Simulation summary

the reaction AlH(N(CH3)3)* → Al(N(CH3)3)* + H* on Al-terminated Ni2Al3(10-11) / harmonic transition-state theory on RPBE//rev-vdW-DF2 / log10 k_fwd (s⁻¹) at 200 °C: 9.3 / log10 k_fwd (s⁻¹) at 300 °C: 9.9 / log10 k_fwd (s⁻¹) at 400 °C: 10.4 / log10 of the site-normalized backward rate constant in s⁻¹ at unit coverages, 300 °C: 6.3
surface step NH3* + O* → NH2* + OH* on the Al-terminated (110) surface of D0_23 ZrAl3 / harmonic transition-state theory on optB88-vdW//rev-vdW-DF2 (remark: the same calculation in rev-vdW-DF2 missed its lab check on barriers; the barrier may be too low, as DFT didn't follow the whole path) / log10 k_fwd (s⁻¹ per site, unit coverages) at 200 °C: 4.5 / log10 k_fwd (s⁻¹ per site, unit coverages) at 300 °C: 5.7 / log10 k_fwd (s⁻¹ per site, unit coverages) at 400 °C: 6.6 / log10 of the site-normalized backward rate constant in s⁻¹ at unit coverages, 300 °C: 3.8
HCOOH(a) → COOH(a) + H(a) on the Mo(321) surface with a preadsorbed chlorine density of 7.2 atoms/nm², 1.11 nm² cell / harmonic transition-state theory on RPBE//rev-vdW-DF2 (remark: the layer rearranges into a higher form than its reference, and a lower one may exist; the barrier may be too high, as the path starts above the reactants' lowest state; the reactant is unbound in this method, so this means little) / log10 k_fwd (s⁻¹) at 200 °C: 10.0 / log10 k_fwd (s⁻¹) at 300 °C: 10.5 / log10 k_fwd (s⁻¹) at 400 °C: 10.8
the reaction Ru(chd)(CO)3* → Ru(CO)3* + chd* on Ru(0001) precovered with 3.8 CO per nm², 1.59 nm² cell, chd: 1,3-cyclohexadiene / harmonic transition-state theory on RPBE//rev-vdW-DF2 (remark: only an estimate, as no saddle converged; may be too fast, as any rise to the separated fragments isn't counted) / log10 k_fwd (s⁻¹) at 200 °C: -11.0 / log10 k_fwd (s⁻¹) at 300 °C: -6.7 / log10 k_fwd (s⁻¹) at 400 °C: -3.7 / decadic logarithm of the reactive sticking coefficient at 300 °C in the absence of blocking by the layer: -20.7
Si2H6* → 2 SiH3* step on WSi2(112) (tetragonal, Si-terminated) at an O precoverage of 12.9 atoms per nm², 1.24 nm² cell / harmonic transition-state theory on RPBE//rev-vdW-DF2 (remark: the surface itself rearranges; may include a further rebuilding of the surface; only an estimate, as no saddle converged; the reactant is unbound in this method, so this means little) / log10 k_fwd (s⁻¹) at 200 °C: -18.0 / log10 k_fwd (s⁻¹) at 300 °C: -12.4 / log10 k_fwd (s⁻¹) at 400 °C: -8.6
elementary step SiHCl3* + * → SiCl3* + H* on Rh(100) / harmonic transition-state theory on RPBE//rev-vdW-DF2 (remark: it probably has a faster way to split; the saddle is mainly another motion than the bond's breaking; the reactant is unbound in this method, so this means little) / log10 k_fwd (s⁻¹) at 200 °C: 13.0 / log10 k_fwd (s⁻¹) at 300 °C: 13.1 / log10 k_fwd (s⁻¹) at 400 °C: 13.1
reaction Ir(MeCp)(cod)* → Ir(cod)* + (MeCp)* on Ir(211) precovered with 7.7 O per nm², 1.82 nm² cell, cod: 1,5-cyclooctadiene / harmonic transition-state theory on optB88-vdW//rev-vdW-DF2 (remark: the same calculation in rev-vdW-DF2 missed its lab check on clean surfaces' barriers; an adsorbed state may be short-lived; may be too fast, as any rise to the separated fragments isn't counted) / log10 k_fwd (s⁻¹) at 200 °C: 5.4 / log10 k_fwd (s⁻¹) at 300 °C: 6.3 / log10 k_fwd (s⁻¹) at 400 °C: 6.9
the reaction Hf(NH2)F3* → Hf(NH)F3* + H* on Hf/N-terminated HfN(100) / harmonic transition-state theory on RPBE//rev-vdW-DF2 (remark: the barrier may be too low, as DFT didn't follow the whole path) / log10 k_fwd (s⁻¹) at 200 °C: 6.3 / log10 k_fwd (s⁻¹) at 300 °C: 7.5 / log10 k_fwd (s⁻¹) at 400 °C: 8.4 / log10 of the site-normalized backward rate constant in s⁻¹ at unit coverages, 300 °C: 2.3
CH2CHCHC* → CHCHCHC* + H* on Si-terminated HfSi(210) (b < c < a) / harmonic transition-state theory on optB88-vdW//rev-vdW-DF2 (remark: the same calculation in rev-vdW-DF2 missed its lab check on barriers) / log10 k_fwd (s⁻¹) at 200 °C: 3.0 / log10 k_fwd (s⁻¹) at 300 °C: 4.8 / log10 k_fwd (s⁻¹) at 400 °C: 6.0 / log10 of the site-normalized backward rate constant in s⁻¹ at unit coverages, 300 °C: 4.5
the reaction NO* → N* + O* on Si/Ti-terminated C54-TiSi2(131) (axes a < b < c) / harmonic transition-state theory on optB88-vdW//rev-vdW-DF2 (remark: the same calculation in rev-vdW-DF2 missed its lab check on barriers) / log10 k_fwd (s⁻¹) at 200 °C: 10.1 / log10 k_fwd (s⁻¹) at 300 °C: 10.6 / log10 k_fwd (s⁻¹) at 400 °C: 11.0 / log10 of the site-normalized backward rate constant in s⁻¹ at unit coverages, 300 °C: -17.7
elementary step Mo(CO)6* + * → Mo(CO)5* + CO* on Si-terminated Mo5Si3(110) / harmonic transition-state theory on RPBE//rev-vdW-DF2 (remark: the reactant is unbound in this method, so this means little) / log10 k_fwd (s⁻¹) at 200 °C: -3.5 / log10 k_fwd (s⁻¹) at 300 °C: -0.8 / log10 k_fwd (s⁻¹) at 400 °C: 1.0
the reaction ZrF* + H* → Zr* + HF* on Si-terminated ZrSi2(021) (axes c < a < b) / harmonic transition-state theory on r²SCAN+rVV10//rev-vdW-DF2 (remark: the same calculation in rev-vdW-DF2 missed its lab check on barriers; the saddle is only one stage's, and another may be higher; DFT didn't follow the whole path) / log10 k_fwd (s⁻¹ per site, unit coverages) at 200 °C: -16.7 / log10 k_fwd (s⁻¹ per site, unit coverages) at 300 °C: -11.4 / log10 k_fwd (s⁻¹ per site, unit coverages) at 400 °C: -7.7 / log10 of the site-normalized backward rate constant in s⁻¹ at unit coverages, 300 °C: 12.0